According to r²SCAN, intermetallic CaLaAu (space group P-62m) has a nearest neighbours (Ca–Au) of 2.93 Å and a nearest neighbours (La–Au) of 3.14 Å.